*RuCl(CO)3 → *RuCl(CO)2 + *CO on the Al-terminated (100) facet of RuAl by harmonic transition-state theory on rev-vdW-DF2 (remark: this method missed its lab check on barriers; the saddle has no imaginary mode on a rigid slab) => log₁₀ of the forward rate constant kf (s⁻¹) at 200 °C 7.2, log₁₀ of the forward rate constant kf (s⁻¹) at 300 °C 8.2, log₁₀ of the forward rate constant kf (s⁻¹) at 400 °C 8.9, log10 of the site-normalized backward rate constant in s⁻¹ at unit coverages, 300 °C 6.4
the reaction CH2NH* → CH2* + NH* on Ru(10-11) by harmonic transition-state theory on optB88-vdW//rev-vdW-DF2 (remark: the same calculation in rev-vdW-DF2 missed its lab check on barriers) => log₁₀ of the forward rate constant kf (s⁻¹) at 200 °C 1.4, log₁₀ of the forward rate constant kf (s⁻¹) at 300 °C 3.6, log₁₀ of the forward rate constant kf (s⁻¹) at 400 °C 5.1, log10 of the site-normalized backward rate constant in s⁻¹ at unit coverages, 300 °C -3.6, log10 γ at 300 °C, γ = reaction probability per gas-surface collision 0.0
reaction Sc(cyclo[C(CH2)CHCHCHCH])(MeCp)* → Sc(MeCp)* + cyclo[C(CH2)CHCHCHCH]* on Al/Sc-terminated Al3Sc(111) by harmonic transition-state theory on r²SCAN+rVV10//rev-vdW-DF2 (remark: the same calculation in rev-vdW-DF2 missed its lab check on barriers; DFT didn't follow the whole path) => log₁₀ of the forward rate constant kf (s⁻¹) at 200 °C 5.0, log₁₀ of the forward rate constant kf (s⁻¹) at 300 °C 6.4, log₁₀ of the forward rate constant kf (s⁻¹) at 400 °C 7.3, log10 of the site-normalized backward rate constant in s⁻¹ at unit coverages, 300 °C 5.1
elementary step SiH2Cl* → SiHCl* + H* at the Co/Si-terminated (110) surface of CoSi2 by harmonic transition-state theory on rev-vdW-DF2 (remark: this method missed its lab check on barriers) => log₁₀ of the forward rate constant kf (s⁻¹) at 200 °C 12.4, log₁₀ of the forward rate constant kf (s⁻¹) at 300 °C 12.6, log₁₀ of the forward rate constant kf (s⁻¹) at 400 °C 12.7, log10 of the site-normalized backward rate constant in s⁻¹ at unit coverages, 300 °C 12.6
H-elimination step cyclo[CH(CH2CH3)CH2CH2CH2CH2]* → cyclo[C(CH2CH3)CH2CH2CH2CH2]* + H* on an Ir(211) slab by harmonic transition-state theory on rev-vdW-DF2 (remark: this method missed its lab check on barriers) => log₁₀ of the forward rate constant kf (s⁻¹) at 200 °C 8.7, log₁₀ of the forward rate constant kf (s⁻¹) at 300 °C 9.4, log₁₀ of the forward rate constant kf (s⁻¹) at 400 °C 9.8, log10 of the site-normalized backward rate constant in s⁻¹ at unit coverages, 300 °C 3.9, log10 γ at 300 °C, γ = reaction probability per gas-surface collision 0.0
loss of one ligand from Al(CH3CH(CH2)CH3)3* to form Al(CH3CH(CH2)CH3)2* and CH3CH(CH2)CH3* on aluminum/nickel-terminated NiAl(110) by harmonic transition-state theory on optB88-vdW//rev-vdW-DF2 (remark: the same calculation in rev-vdW-DF2 missed its lab check on barriers) => log₁₀ of the forward rate constant kf (s⁻¹) at 200 °C 11.2, log₁₀ of the forward rate constant kf (s⁻¹) at 300 °C 11.4, log₁₀ of the forward rate constant kf (s⁻¹) at 400 °C 11.5, log10 of the site-normalized backward rate constant in s⁻¹ at unit coverages, 300 °C 8.0, log10 γ at 300 °C, γ = reaction probability per gas-surface collision 0.0
the reaction Mo(NH)* → MoN* + H* on Mo/N-terminated β-Mo2N(001) by harmonic transition-state theory on rev-vdW-DF2 (remark: this method missed its lab check on barriers; the program warned about an electronic state) => log₁₀ of the forward rate constant kf (s⁻¹) at 200 °C 4.5, log₁₀ of the forward rate constant kf (s⁻¹) at 300 °C 6.0, log₁₀ of the forward rate constant kf (s⁻¹) at 400 °C 7.0
cleavage of SiCl2N(CH3)2* into N(CH3)2* and SiCl2* on δ-Ni2Si(100) terminated by Ni (axis convention b < a < c) by harmonic transition-state theory on optB88-vdW//rev-vdW-DF2 (remark: the same calculation in rev-vdW-DF2 missed its lab check on barriers) => log₁₀ of the forward rate constant kf (s⁻¹) at 200 °C 0.6, log₁₀ of the forward rate constant kf (s⁻¹) at 300 °C 2.8, log₁₀ of the forward rate constant kf (s⁻¹) at 400 °C 4.4, log10 of the site-normalized backward rate constant in s⁻¹ at unit coverages, 300 °C 6.4
CH3N(C)CH* fragmentation step giving CH3NC* + CH* on an Rh(111) slab by harmonic transition-state theory on rev-vdW-DF2 (remark: this method missed its lab check on barriers) => log₁₀ of the forward rate constant kf (s⁻¹) at 200 °C 7.9, log₁₀ of the forward rate constant kf (s⁻¹) at 300 °C 8.8, log₁₀ of the forward rate constant kf (s⁻¹) at 400 °C 9.4, log10 of the site-normalized backward rate constant in s⁻¹ at unit coverages, 300 °C -0.2
the reaction MoO3* → MoO2* + O* on Mo(321) by harmonic transition-state theory on optB88-vdW//rev-vdW-DF2 (remark: the same calculation in rev-vdW-DF2 missed its lab check on barriers) => log₁₀ of the forward rate constant kf (s⁻¹) at 200 °C 10.4, log₁₀ of the forward rate constant kf (s⁻¹) at 300 °C 10.8, log₁₀ of the forward rate constant kf (s⁻¹) at 400 °C 11.1, log10 of the site-normalized backward rate constant in s⁻¹ at unit coverages, 300 °C 3.4, log10 γ at 300 °C, γ = reaction probability per gas-surface collision 0.0
surface step CH3CH(CH)NC(CH3)NCH(CH3)CH3* + O* → CH3CH(CH)NC(CH3)NCH(CH2)CH3* + OH* on the (0001) face of cobalt by harmonic transition-state theory on RPBE//rev-vdW-DF2 => log10 of the site-normalized forward rate constant in s⁻¹ at unit coverages, 200 °C -2.1, log10 of the site-normalized forward rate constant in s⁻¹ at unit coverages, 300 °C 0.4, log10 of the site-normalized forward rate constant in s⁻¹ at unit coverages, 400 °C 2.3, log10 of the site-normalized backward rate constant in s⁻¹ at unit coverages, 300 °C 5.8
reaction N2* → 2 N* on Sc/Si-terminated ScSi(010) (axes c < a < b) by harmonic transition-state theory on rev-vdW-DF2 (remark: this method missed its lab check on barriers; an earlier saddle may be higher; no saddle was found on the path) => log₁₀ of the forward rate constant kf (s⁻¹) at 200 °C 11.2, log₁₀ of the forward rate constant kf (s⁻¹) at 300 °C 11.5, log₁₀ of the forward rate constant kf (s⁻¹) at 400 °C 11.7, log10 γ at 300 °C, γ = reaction probability per gas-surface collision 0.0
*Ta(NH3)Br5 → *Ta(HBr)(NH2)Br4 on ε-TaN(10-11) (N-terminated) by harmonic transition-state theory on rev-vdW-DF2 (remark: this method missed its lab check on barriers; the path may rise further; only an estimate, as no saddle converged) => log₁₀ of the forward rate constant kf (s⁻¹) at 200 °C 5.3, log₁₀ of the forward rate constant kf (s⁻¹) at 300 °C 6.7, log₁₀ of the forward rate constant kf (s⁻¹) at 400 °C 7.6
the reaction Al(CH3)2ClF* + IrF5* → Ir(CH3)F5* + Al(CH3)ClF* on Al/Ir-terminated IrAl(110) by harmonic transition-state theory on RPBE//rev-vdW-DF2 (remark: only an estimate, as no saddle converged) => log10 of the site-normalized forward rate constant in s⁻¹ at unit coverages, 200 °C -4.9, log10 of the site-normalized forward rate constant in s⁻¹ at unit coverages, 300 °C -1.5, log10 of the site-normalized forward rate constant in s⁻¹ at unit coverages, 400 °C 0.9, log10 of the site-normalized backward rate constant in s⁻¹ at unit coverages, 300 °C -3.2
Cl transfer from adsorbed SiCl4 to the Ni/Si-terminated NiSi(010) surface (unit cell with b < a < c) to give SiCl3* and Cl* by harmonic transition-state theory on RPBE//rev-vdW-DF2 (remark: the reactant is unbound in this method, so this means little) => log₁₀ of the forward rate constant kf (s⁻¹) at 200 °C 3.6, log₁₀ of the forward rate constant kf (s⁻¹) at 300 °C 5.1, log₁₀ of the forward rate constant kf (s⁻¹) at 400 °C 6.2
reaction cyclo[CH2CH2CH2CHCHCH]* → chd* + H* on Ru/Si-terminated CsCl-type RuSi(110), chd: 1,3-cyclohexadiene by harmonic transition-state theory on r²SCAN+rVV10//rev-vdW-DF2 (remark: the same calculation in rev-vdW-DF2 missed its lab check on barriers) => log₁₀ of the forward rate constant kf (s⁻¹) at 200 °C 6.6, log₁₀ of the forward rate constant kf (s⁻¹) at 300 °C 7.7, log₁₀ of the forward rate constant kf (s⁻¹) at 400 °C 8.5, log10 of the site-normalized backward rate constant in s⁻¹ at unit coverages, 300 °C 5.9
cleavage of hydrogen from surface-bound CH3CH2CH2CH3, with CH3CH2CH2CH2 and H both staying adsorbed, on Mo3Si(110) terminated by silicon by harmonic transition-state theory on optB88-vdW//rev-vdW-DF2 (remark: the same calculation in rev-vdW-DF2 missed its lab check on barriers; the barrier may be too low, as DFT didn't follow the whole path) => log₁₀ of the forward rate constant kf (s⁻¹) at 200 °C 0.6, log₁₀ of the forward rate constant kf (s⁻¹) at 300 °C 2.5, log₁₀ of the forward rate constant kf (s⁻¹) at 400 °C 3.8, log10 of the site-normalized backward rate constant in s⁻¹ at unit coverages, 300 °C 4.9, log10 γ at 300 °C, γ = reaction probability per gas-surface collision -9.2
reaction Co(CH3NC(CH3)NCH2)* → Co* + CH3NC(CH3)NCH2* on Co/Si-terminated CoSi(100) precovered with 6.8 SiCl per nm², in-plane cell area 1.17 nm² by harmonic transition-state theory on r²SCAN+rVV10//rev-vdW-DF2 (remark: the same calculation in rev-vdW-DF2 missed its lab check on clean surfaces' barriers; the energy of spin polarization is rev-vdW-DF2's; the layer has a lower arrangement that the search missed; the saddle has no imaginary mode on a rigid slab; the layer rearranges into a lower form than its reference; the slab's lower magnetic state isn't used) => log₁₀ of the forward rate constant kf (s⁻¹) at 200 °C 10.8, log₁₀ of the forward rate constant kf (s⁻¹) at 300 °C 11.2, log₁₀ of the forward rate constant kf (s⁻¹) at 400 °C 11.4
reaction Ti(N(CH3)2)2(NH2)Cl2* → Ti(N(CH3)2)2(HCl)(NH)Cl* on N/Ti-terminated TiN(100) by harmonic transition-state theory on optB88-vdW//rev-vdW-DF2 (remark: the same calculation in rev-vdW-DF2 missed its lab check on barriers; only an estimate, as no saddle converged) => log₁₀ of the forward rate constant kf (s⁻¹) at 200 °C -0.7, log₁₀ of the forward rate constant kf (s⁻¹) at 300 °C 1.9, log₁₀ of the forward rate constant kf (s⁻¹) at 400 °C 3.7, log10(k_rev/s⁻¹) at 300 °C 12.4
dissociation of adsorbed CH3C into adsorbed CH2C and an adsorbed H atom on Al-terminated γ-TiAl(110) by harmonic transition-state theory on r²SCAN+rVV10//rev-vdW-DF2 (remark: the same calculation in rev-vdW-DF2 missed its lab check on barriers; the slab's lower magnetic state isn't used) => log₁₀ of the forward rate constant kf (s⁻¹) at 200 °C 3.7, log₁₀ of the forward rate constant kf (s⁻¹) at 300 °C 5.2, log₁₀ of the forward rate constant kf (s⁻¹) at 400 °C 6.2, log10 of the site-normalized backward rate constant in s⁻¹ at unit coverages, 300 °C 5.0
the reaction AlFI2* → AlI2* + F* on Al/Rh-terminated RhAl(110) by harmonic transition-state theory on rev-vdW-DF2 (remark: this method missed its lab check on barriers; a bond is so stretched that an adsorbate may be little more than its pieces; only an estimate, as no saddle converged) => log₁₀ of the forward rate constant kf (s⁻¹) at 200 °C -1.9, log₁₀ of the forward rate constant kf (s⁻¹) at 300 °C 0.6, log₁₀ of the forward rate constant kf (s⁻¹) at 400 °C 2.4
CH3NHCH2* dissociation to CH3NHCH* + H* at the (111) surface of copper by harmonic transition-state theory on optB88-vdW//rev-vdW-DF2 (remark: the same calculation in rev-vdW-DF2 missed its lab check on barriers) => log₁₀ of the forward rate constant kf (s⁻¹) at 200 °C 3.9, log₁₀ of the forward rate constant kf (s⁻¹) at 300 °C 5.6, log₁₀ of the forward rate constant kf (s⁻¹) at 400 °C 6.9, log10 of the site-normalized backward rate constant in s⁻¹ at unit coverages, 300 °C 7.9
cleavage of hydrogen from surface-bound NbH2, with NbH and H both staying adsorbed, on NbSi2(10-12) terminated by silicon by harmonic transition-state theory on r²SCAN+rVV10//rev-vdW-DF2 (remark: the same calculation in rev-vdW-DF2 missed its lab check on barriers; the surface itself rearranges) => log₁₀ of the forward rate constant kf (s⁻¹) at 200 °C 8.3, log₁₀ of the forward rate constant kf (s⁻¹) at 300 °C 9.1, log₁₀ of the forward rate constant kf (s⁻¹) at 400 °C 9.7, log10 of the site-normalized backward rate constant in s⁻¹ at unit coverages, 300 °C 9.2
cleavage of hydrogen from surface-bound CH3CH2CH2, with CH3CHCH2 and H both staying adsorbed, on NiSi2(111) terminated by silicon by harmonic transition-state theory on optB88-vdW//rev-vdW-DF2 (remark: the same calculation in rev-vdW-DF2 missed its lab check on barriers) => log₁₀ of the forward rate constant kf (s⁻¹) at 200 °C -2.1, log₁₀ of the forward rate constant kf (s⁻¹) at 300 °C 0.5, log₁₀ of the forward rate constant kf (s⁻¹) at 400 °C 2.4, log10 of the site-normalized backward rate constant in s⁻¹ at unit coverages, 300 °C 4.9
splitting of adsorbed NH into hydrogen and nitrogen adatoms on the HfN(100) face with a mixed hafnium and nitrogen termination by harmonic transition-state theory on r²SCAN+rVV10//rev-vdW-DF2 (remark: the same calculation in rev-vdW-DF2 missed its lab check on barriers; the program warned about an electronic state) => log₁₀ of the forward rate constant kf (s⁻¹) at 200 °C -8.7, log₁₀ of the forward rate constant kf (s⁻¹) at 300 °C -5.0, log₁₀ of the forward rate constant kf (s⁻¹) at 400 °C -2.4, log10 of the site-normalized backward rate constant in s⁻¹ at unit coverages, 300 °C 1.3
reaction ZrCl4* + Si* → ZrCl3* + SiCl* on Si-terminated ZrSi2(021) (axes c < a < b) by harmonic transition-state theory on optB88-vdW//rev-vdW-DF2 (remark: the same calculation in rev-vdW-DF2 missed its lab check on barriers) => log10 of the site-normalized forward rate constant in s⁻¹ at unit coverages, 200 °C 5.2, log10 of the site-normalized forward rate constant in s⁻¹ at unit coverages, 300 °C 6.5, log10 of the site-normalized forward rate constant in s⁻¹ at unit coverages, 400 °C 7.4, log10 of the site-normalized backward rate constant in s⁻¹ at unit coverages, 300 °C 4.1
surface step CH2CH* + O* → C2H2* + OH* on the (111) face of nickel by harmonic transition-state theory on r²SCAN+rVV10//rev-vdW-DF2 (remark: the same calculation in rev-vdW-DF2 missed its lab check on barriers) => log10 of the site-normalized forward rate constant in s⁻¹ at unit coverages, 200 °C 4.1, log10 of the site-normalized forward rate constant in s⁻¹ at unit coverages, 300 °C 5.7, log10 of the site-normalized forward rate constant in s⁻¹ at unit coverages, 400 °C 6.9, log10 of the site-normalized backward rate constant in s⁻¹ at unit coverages, 300 °C 0.1
elementary step TiI3* → TiI2* + I* at the Si/Ti-terminated (0001) surface of Ti5Si3 by harmonic transition-state theory on r²SCAN+rVV10//rev-vdW-DF2 (remark: the same calculation in rev-vdW-DF2 missed its lab check on barriers; run without spin, with rev-vdW-DF2's change with spin added; the saddle is mainly another motion than the bond's breaking) => log₁₀ of the forward rate constant kf (s⁻¹) at 200 °C 11.8, log₁₀ of the forward rate constant kf (s⁻¹) at 300 °C 11.9, log₁₀ of the forward rate constant kf (s⁻¹) at 400 °C 11.9
cleavage of hydrogen from surface-bound CH3CHCH, with CH3CCH and H both staying adsorbed, on Al3Ti(110) terminated by aluminum by harmonic transition-state theory on RPBE//rev-vdW-DF2 => log₁₀ of the forward rate constant kf (s⁻¹) at 200 °C 4.0, log₁₀ of the forward rate constant kf (s⁻¹) at 300 °C 5.5, log₁₀ of the forward rate constant kf (s⁻¹) at 400 °C 6.5, log10 of the site-normalized backward rate constant in s⁻¹ at unit coverages, 300 °C 7.6
dissociation of adsorbed CO2 into CO* and O* on Si-terminated t-MoSi2(112) (tetragonal) by harmonic transition-state theory on rev-vdW-DF2 (remark: this method missed its lab check on barriers) => log₁₀ of the forward rate constant kf (s⁻¹) at 200 °C 6.7, log₁₀ of the forward rate constant kf (s⁻¹) at 300 °C 8.0, log₁₀ of the forward rate constant kf (s⁻¹) at 400 °C 8.9, log10 of the site-normalized backward rate constant in s⁻¹ at unit coverages, 300 °C 6.7, log10 γ at 300 °C, γ = reaction probability per gas-surface collision -1.4
Langmuir–Hinshelwood step NH* + O* → OH* + N* on Al-terminated Al3Ta(110) by harmonic transition-state theory on rev-vdW-DF2 (remark: this method missed its lab check on barriers) => log10 of the site-normalized forward rate constant in s⁻¹ at unit coverages, 200 °C 2.0, log10 of the site-normalized forward rate constant in s⁻¹ at unit coverages, 300 °C 3.9, log10 of the site-normalized forward rate constant in s⁻¹ at unit coverages, 400 °C 5.3, log10 of the site-normalized backward rate constant in s⁻¹ at unit coverages, 300 °C 12.3
CHCCH* → CHC* + CH* reaction on silicon-terminated PtSi(011) (axes b < a < c) by harmonic transition-state theory on r²SCAN+rVV10//rev-vdW-DF2 (remark: the same calculation in rev-vdW-DF2 missed its lab check on barriers) => log₁₀ of the forward rate constant kf (s⁻¹) at 200 °C -18.2, log₁₀ of the forward rate constant kf (s⁻¹) at 300 °C -12.6, log₁₀ of the forward rate constant kf (s⁻¹) at 400 °C -8.6